At the HSE06+D3 level, C4H5BrN2O (space group P-1) (-2% equibiaxial strain in (001)) shows a maximum distance from C to its first-shell neighbors of 1.471 Å.

At the PBEsol level, Ca2NiCd3Ga4 (space group P-4m2) (remark: doubtful) shows a density of states N(E) averaged over approximately EF ± 0.2 eV of 0.448 states/eV per atom.

According to HSE06, MgTiBr6 (space group R-3) has a wavenumber of the lowest-lying optical phonon at the Brillouin zone centre (negative if imaginary) of 61.70 cm-1.

According to r2SCAN, Ti3Sn (space group Pm-3m) has a mean atomic volume of 18.0 Å³ per atom.